First-principles data

## bilayer with In2Se3-tet on top of GaGeTe
r2SCAN+rVV10 results
binding energy: 12.18 meV/Å²
spacing: 3.665 Å
interface dipole: 0.10 eV